Cs2CaBr4 in I4/mmm, #139; r²SCAN+rVV10; maximum zone-center phonon frequency without the nonanalytic correction 237 cm^-1; dominant Raman peak position (120–400 cm⁻¹ window) 124 cm^-1; dS/dΩ of the strongest Raman line within 120–400 cm⁻¹ 24.7 10⁻⁹ per cm and steradian; total Raman efficiency S_tot in the 120–400 cm⁻¹ window without LO lines 24.7 10⁻⁹ per cm and steradian; integrated intensity of the strongest Raman peak between 120 and 400 cm⁻¹ relative to the whole spectrum 70 %
Li2PdPt in P-6m2, #187; PBE; mass per unit volume 9.35 g/cm³; energy above the convex hull of competing phases 1 meV/atom; cohesion energy 3.64 eV/atom; density of states at the Fermi energy 0.32 per eV per atom
MgZnNF in Imma, #74; HSE06; net spin moment 0.00 Bohr magnetons per atom
LuHS in P6_3/mmc, #194; r²SCAN+D4; volume per atom 13.9 Å³/atom
Sn2Sb2Te3Se2 in P-3m1, #164; r²SCAN+rVV10; formation energy from the elements -0.22 eV/atom
GeTe in I4mm; r²SCAN with independent particles and optB86b-vdW's gap, where absorption reaches 1 per μm (remark: by direct transitions alone, 0.19 eV above the indirect gap); threshold energy hν for an absorption coefficient of 1 per micron 0.62 eV
W2Te3O15 in R-3c, #167; r²SCAN; volume per atom 12.0 Å³/atom
rocksalt ScAs in Fm-3m, #225; r²SCAN; r2SCAN square-wire resistivity ρ (w = 8 nm, T = 300 K) 68.5 μΩ-cm
In2(C2O4)(SeO3)2·4H2O in P-1, #2; r²SCAN+rVV10; volume per atom 10.5 Å³/atom
LiZnGa in P63/mmc; r²SCAN; volume per atom 15.5 Å³/atom
Li2Cd2In in P4/mbm, #127; r²SCAN, from the optical spectrum; plasma frequency of the Drude term 6.24 eV
K3VO4 in I-42m; r²SCAN; net spin moment 0.00 Bohr magnetons per atom
CsPd5BiS2 in P4/mmm, #123, wavelength: 633, thickness: 10; r²SCAN+rVV10, from the optical spectrum; plasma frequency of the Drude term 3.68 eV
Re8RuAl2Si3 in P4/mmm, #123; r²SCAN; volume per atom 13.6 Å³/atom
LiBF4 in I41/amd; r²SCAN; phonon frequency ω of the strongest Raman-active mode with ω > 50 cm⁻¹ 782 cm^-1; absolute Raman efficiency of the dominant line at wavenumbers greater than 50 cm⁻¹ 12.1 10⁻⁹ per cm and steradian; total Raman scattering efficiency above 50 cm⁻¹ (excluding LO modes) 20.5 10⁻⁹ per cm and steradian; strongest-peak-to-total Raman area ratio A_peak/A_total 59 %; maximum zone-center phonon frequency without the nonanalytic correction 1094 cm^-1
Cs3CoCl6 in Fm-3m, #225; the Bethe-Salpeter equation (on r²SCAN's bands); S1 exciton binding energy (BSE) 2.779 eV; splitting between the lowest singlet and the lowest bright exciton 1915 meV; exciton singlet–triplet splitting 625.6 meV
AgSnCl3 in R3c; r²SCAN+rVV10 (remark: without LO-TO splitting); highest-frequency Γ mode without LO–TO splitting 247 cm^-1
AgCdF3 in R3c, #161; r²SCAN; volume per atom 15.0 Å³/atom
Zr(SeO3)F2 in Pnma, #62; r²SCAN; formation energy from the elements -2.59 eV/atom
CsZnCl3 in Amm2, #38; r²SCAN, at 0 K, by one route; spontaneous polarisation 28.8 μC cm⁻²
TlAsO3 in R-3, #148; HSE06; computed minimum direct energy gap 3.48 eV
AlGeTe3 in P-31m; HSE06; computed energy gap 1.71 eV
Lu2CdZn in Fm-3m, #225; r²SCAN; mass per unit volume 9.72 g/cm³; energy above the convex hull of competing phases 24 meV/atom; cohesion energy 3.13 eV/atom; density of states at the Fermi energy 0.61 per eV per atom
Tl5TaO5 in Cmc2_1, #36; r²SCAN; computed energy gap 1.62 eV